DD-PBE0 on HSE06 geometries gives the carbon–tin complex (CSi–SnSi) in low quartz (SiO2) (charge +1, spin 1/2, about C1 symmetry, nucleus: Si with 4 O at 1.61 to 1.62 Å, 3.44 Å from the atom with the most spin) (remark: the isotropic part lacks core polarization) an isotropic ²⁹Si hyperfine coupling a of 1.60 MHz and an axial ²⁹Si hyperfine coupling b (A∥ = a + 2b) of -0.46 MHz. DFT-PBEsol predicts that polar orthorhombic (Pca21) Hf0.5Zr0.5O2 with Ga on 9.38% of the cation sites and V on 9.38% of the cation sites (relaxed lattice parameters and positions (zero stress), one Hf13Zr13Ga3V3O64 SQS, no configurational averaging) has a mean static permittivity (at fixed strain) of 32.6, a static permittivity along the long axis a (at fixed strain) of 30.0, a static permittivity along b (at fixed strain) of 33.2 and a static permittivity along the polar axis c (at fixed strain) of 34.7. DFT-PBEsol gives oxygen-deficient Er-doped rutile TiO2 (2 Ti-site Er and 1 O vacancy in 12 f.u.) (lowest arrangement found, stress-free, space group Pm, the ideal rutile cell's axes a ≤ b, single domain at 0 K and fixed strain) (remark: the same calculation in r2SCAN+rVV10 missed its lab check; the rutile cell can't hold a distortion that may lower it; a very soft mode makes the permittivity uncertain along one axis; functionals disagree on whether it's polar; the cell is polar, so this may be a frozen ferroelectric's response; its symmetry isn't settled; undoped rutile TiO2 comes out much too soft) a lowest principal static permittivity of 23.1, a middle principal static permittivity of 50.5 and a highest principal static permittivity of 131. LAK on r²SCAN geometries gives a Ga atom (bonded to 4 O; 1.91 Å from the defect) at an O vacancy (charge +2; the missing O was bonded to 3 Ga; nearest metals Ga at 1.9 Å, Ga at 2.0 Å, Ga at 2.1 Å, Ga at 2.7 Å and Ga at 2.9 Å) in a-Ga2O3 (remark: such values missed their lab check; a learned potential made the glass; the sign means little, as η is near 1) a quadrupole coupling C_Q of ⁷¹Ga of -14.1 MHz. DFT (r2SCAN) gives an In atom (bonded to 4 O; 2.56 Å from the defect) at interstitial H (charge -1; as a hydroxyl; nearest metals Zn at 2.3 Å, In at 2.6 Å, In at 2.7 Å, In at 2.8 Å and Ga at 2.9 Å) in low-density amorphous InGaZnO4 (4.75 g/cm³) (remark: such values missed their lab check, which had only other elements; a learned potential made the glass; metals trap two of the electrons, and in HSE06 such forms are almost never as stable as charge +1; includes a lasting rearrangement of the glass; the sign means little, as η is near 1) a quadrupole coupling C_Q of ¹¹⁵In of -306 MHz and a field-gradient asymmetry η of 0.95. PBEsol on HSE06 geometries gives interstitial Fe in monoclinic HfO2 in P21/c (charge -1, spin 1/2, about C1 symmetry, nucleus: Hf with 7 O at 2.05 to 2.30 Å and 1 Fe at 2.62 Å, 2.62 Å from the atom with the most spin) a net spin on the atom (in its Voronoi cell) of -0.026 electrons. RPBE//r²SCAN+rVV10 gives the reaction Ge2H6(g) → GeH3* + GeH3* (dissociative adsorption; the two halves go to facing atoms of two dimer rows) at whichever two nearby dimer atoms give the lowest path (bare Si and bare Si) on biaxially strained (+1.5%) clean Si(001)-(2×1) (cell cross-section 2.44 nm² parallel to the surface) (remark: not checked against measurements) an adsorption energy before reaction (negative if bound) of 0.13 eV and a reaction energy (from the separated reactants to the product, at the best site found) of -1.82 eV. PBE0-D3(BJ) gives the gas-phase reaction GeH4 + HF → GeH3F + H2 (remark: not checked against measurements; a structure keeps a stray imaginary mode; the barrier from the reactants' complex may be much higher) an activation enthalpy at 298 K (one step, from separated reactants) of 154.4 kJ/mol and an activation entropy at 298 K and 1 bar (one step, from separated reactants) of -109 J/(mol K). rev-vdW-DF2 predicts that W(CO)6 on unpassivated, bare Ru(0001) (intact molecule, surface coverage 0.99 nm^-2) (remark: at best metastable, as a reacted form is lower in r2SCAN+rVV10) has a shortest bond from adsorbate W to surface Ru of 2.72 Å. r²SCAN+rVV10//rev-vdW-DF2 predicts that CH3CCH(ads) on Rh(111) (remark: the same calculation in rev-vdW-DF2 missed its lab check on binding energies; the slab's lower magnetic state isn't used) has a harmonic free energy of adsorption at 10 Pa (200 °C) of -1.84 eV, a harmonic free energy of adsorption at 10 Pa (300 °C) of -1.58 eV and a harmonic free energy of adsorption at 10 Pa (400 °C) of -1.32 eV.